Calculated properties

Fe in an interstitial position (Fe_i) in Hf (#194) was studied in RPBE on r2SCAN geometries (remark: not checked against measurements), where its solution energy (against bulk Fe) equals 1.56 eV.
Pt in an interstitial position (Pt_i) in HfC (#225) was studied in optB86b-vdW on r2SCAN geometries (remark: not checked against measurements; it pushes an atom of C off its site), where its solution energy (against bulk Pt) equals 6.98 eV.
Within optB86b-vdW on r2SCAN geometries, Os on B's site in ZrB2 (P6/mmm) (remark: not checked against measurements; may not be converged with the cell's size) is found to have a solution energy (against bulk Os and bulk B) of 6.47 eV.
Within optB86b-vdW on r2SCAN geometries, interstitial Pd in NiSi2 (Fm-3m) (remark: not checked against measurements; it pushes an atom of Ni off its site) is found to have a solution energy (against bulk Pd) of 1.44 eV.
S trapped at a vacancy of Ni in AlNi3 (#221) (S next to 8 Ni and 4 Al, including the vacancy's formation, S taken from S2 gas, removed Ni referred to the pure element) was studied in r2SCAN (remark: not checked against measurements; run without spin, though r2SCAN would give the crystal moments), where its solution energy (without zero-point energy) equals -0.27 eV and its solution energy (with zero-point energy) equals -0.26 eV.
Ge in an interstitial position (Ge_i) in Ta2C (#164) was studied in r2SCAN (remark: not checked against measurements; it pushes an atom of C off its site), where its solution energy (against bulk Ge) equals 5.01 eV.
N trapped at a vacancy of Si in Mo3Si (#223) (N next to 4 Mo, one Mo atom moved from its own site to a site of Si, including the vacancy's formation, N taken from N2 gas, removed Si referred to the pure element) was studied in r2SCAN+rVV10 on rescaled r2SCAN geometries (remark: not checked against measurements), where its solution energy (without zero-point energy) equals 3.95 eV and its solution energy (with zero-point energy from r2SCAN) equals 3.97 eV.
Within r2SCAN, Cd on the Ti site (Cd_Ti) in Ti2N (#136) (rich limits set by the pure elements or spontaneous vacancies, ignoring other compounds) (remark: not checked against measurements) is found to have a solution energy (Ti-rich, Cd from bulk Cd) of 4.18 eV and a solution energy (N-rich, Cd from bulk Cd) of 1.98 eV.
Within r2SCAN on r2SCAN+rVV10 geometries, one N2 molecule in a-Nb2O5 (at one cell's lowest site, centred 2.77 Å from the nearest atom of the undisturbed glass, closest contact N to Nb 2.60 Å) (remark: not checked against measurements; a learned potential made the glass) is found to have a solution energy (from the free gas, negative if bound) of -0.15 eV.
Ta on the Al site (Ta_Al) in AlOs (#221) (rich limits set by the pure elements or spontaneous vacancies, ignoring other compounds) was studied in PBEsol on r2SCAN geometries (remark: not checked against measurements), where its solution energy (Os-rich, Ta from bulk Ta) equals -1.34 eV and its solution energy (Al-rich, Ta from bulk Ta) equals -0.63 eV.
an extra W atom in hydrogenated amorphous silicon carbonitride (SiCN:H) with 39% H (charge +3, Fermi level at mid-gap, mean over cells' lowest sites) was studied in r2SCAN (remark: not checked against measurements; the glass is a bond-switching model; the glass settled further in some cells), where its solution energy (against bulk W) equals 8.66 eV and its solution energy (against a free W atom) equals 0.73 eV.
S trapped at a vacancy of Si in Ni2Si (#62) (S next to 9 Ni, including the vacancy's formation, S taken from S2 gas, removed Si referred to the pure element) was studied in r2SCAN+rVV10 on rescaled r2SCAN geometries (remark: not checked against measurements), where its solution energy (without zero-point energy) equals 1.11 eV and its solution energy (with zero-point energy from r2SCAN) equals 1.14 eV.
Within r2SCAN, Be on the Al site (Be_Al) in AlTi2C (#194) (remark: not checked against measurements) is found to have a solution energy (against bulk Be and bulk Al) of 1.63 eV.
Within RPBE on r2SCAN geometries, Ti on the Sc site (Ti_Sc) in AlSc (#221) (rich limits set by the pure elements or spontaneous vacancies, ignoring other compounds) (remark: not checked against measurements) is found to have a solution energy (Sc-rich, Ti from bulk Ti) of 0.54 eV and a solution energy (Al-rich, Ti from bulk Ti) of -0.32 eV.
N trapped at a vacancy in Ag (#225) (N next to 5 Ag, including the vacancy's formation, N taken from NH3 with release of H2) was studied in r2SCAN (remark: not checked against measurements; a site further from the vacancy may bind it more), where its solution energy (without zero-point energy) equals 4.89 eV and its solution energy (with zero-point energy) equals 4.43 eV.
Co_i in amorphous WO3 (charge +2, Fermi level at mid-gap, mean over cells' lowest sites) was studied in r2SCAN+rVV10 on r2SCAN geometries (remark: not checked against measurements; a learned potential made the glass; the glass settled further in some cells), where its solution energy (against bulk Co) equals -2.94 eV and its solution energy (against a free Co atom) equals -7.83 eV.
Within RPBE on rescaled r2SCAN geometries, I trapped at a vacancy of Si in CoSi (#198) (I next to 7 Co and 6 Si, including the vacancy's formation, I taken from I2 gas, removed Si referred to the pure element) (remark: not checked against measurements) is found to have a solution energy (without zero-point energy) of 6.11 eV and a solution energy (with zero-point energy from r2SCAN) of 6.15 eV.
Within PBEsol on r2SCAN geometries, Ir on the Ti site (Ir_Ti) in AlTiN2 (#141) (an ordered alloy) (remark: not checked against measurements) is found to have a solution energy (against bulk Ir and bulk Ti) of 5.61 eV.
Pt on the Ta site (Pt_Ta) in TaN (#189) (the lowest of the inequivalent sites) was studied in PBEsol on r2SCAN geometries (remark: not checked against measurements; may not be converged with the cell's size), where its solution energy (against bulk Pt and bulk Ta) equals 4.05 eV.
Within PBEsol on r2SCAN geometries, Fe on Al's site in NbAl3 (I4/mmm) (the lowest of the inequivalent sites) (remark: not checked against measurements) is found to have a solution energy (against bulk Fe and bulk Al) of 1.40 eV.
Within PBE0-D3(BJ) on r2SCAN+rVV10 geometries, one N2 molecule in a-As2Se3 (at one cell's lowest site, centred 3.27 Å from the nearest atom of the undisturbed glass, closest contact N to Se 3.38 Å) (remark: not checked against measurements; a learned potential made the glass) is found to have a solution energy (from the free gas, negative if bound) of -0.20 eV.
a single Ni interstitial in amorphous SiOₓ, x = 1.75 (charge -1, Fermi level at mid-gap, mean over cells' lowest sites) was studied in HSE06 on r2SCAN geometries (remark: not checked against measurements; the glass is a bond-switching model), where its solution energy (against a free Ni atom) equals 0.10 eV.
Within RPBE on rescaled r2SCAN geometries, N trapped at a vacancy of Ni in Al3Ni2 (#164) (N next to 4 Al, including the vacancy's formation, N taken from NH3 with release of H2, removed Ni referred to the pure element) (remark: not checked against measurements) is found to have a solution energy (without zero-point energy) of 2.70 eV and a solution energy (with zero-point energy from r2SCAN) of 2.28 eV.
Within PBEsol on r2SCAN geometries, Ta on the Nb site (Ta_Nb) in NbN (#187) (rich limits set by the pure elements or spontaneous vacancies, ignoring other compounds) (remark: not checked against measurements) is found to have a solution energy (Nb-rich, Ta from bulk Ta) of -0.02 eV and a solution energy (N-rich, Ta from bulk Ta) of -2.69 eV.
Within DD-PBE0 on r2SCAN geometries, normal-density amorphous SiO2 prepared by bond switching with a single Rh interstitial (charge -1, Fermi level at mid-gap, mean over cells' lowest sites) (remark: not checked against measurements; the glass is a bond-switching model) is found to have a solution energy (against a free Rh atom) of 1.97 eV.
Within RPBE on r2SCAN geometries, Rh on the Ti site (Rh_Ti) in Ti3SiC2 (#194) (the lowest of the inequivalent sites) (remark: not checked against measurements) is found to have a solution energy (against bulk Rh and bulk Ti) of 2.01 eV.
Within r2SCAN+rVV10 on r2SCAN geometries, one Ir interstitial in organosilicate glass (SiCOH) with one CH3 per Si (charge +2, Fermi level at mid-gap, mean over cells' lowest sites) (remark: not checked against measurements; the glass is a bond-switching model) is found to have a solution energy (against bulk Ir) of 8.10 eV and a solution energy (against a free Ir atom) of 0.53 eV.
Pd on the N site (Pd_N) in Nb2N (#162) (the lowest of the inequivalent sites, rich limits set by the pure elements or spontaneous vacancies, ignoring other compounds) was studied in r2SCAN (remark: not checked against measurements), where its solution energy (Nb-rich, Pd from bulk Pd) equals 4.04 eV and its solution energy (N-rich, Pd from bulk Pd) equals 7.19 eV.
Within rev-vdW-DF2 on r2SCAN+rVV10 geometries, one N2 molecule in a-SnO2 (at one cell's lowest site, centred 2.63 Å from the nearest atom of the undisturbed glass, closest contact N to O 2.61 Å) (remark: not checked against measurements; a learned potential made the glass; for the intact gas, which may also react with the glass) is found to have a solution energy (from the free gas, negative if bound) of 0.11 eV.
One NO molecule in bond-switching model of amorphous SiO2 at normal density (at one cell's lowest site, centred 3.2 Å from the nearest atom of the undisturbed glass, closest contact O to O 3.16 Å) was studied in PBE0-D3(BJ) on r2SCAN+rVV10 geometries (remark: not checked against measurements; the glass is a bond-switching model; the search can miss sites where the gas takes an electron or reacts), where its solution energy (from the free gas, negative if bound) equals -0.29 eV.
Ga on the Ru site (Ga_Ru) in RuSi (#221) was studied in PBEsol on r2SCAN geometries (remark: not checked against measurements; may not be converged with the cell's size), where its solution energy (against bulk Ga and bulk Ru) equals 3.84 eV.
Within HSE06 on r2SCAN geometries, Li_i in amorphous GeSe (charge +1, Fermi level at mid-gap, mean over cells' lowest sites) (remark: not checked against measurements; a learned potential made the glass) is found to have a solution energy (against a free Li atom) of -3.26 eV.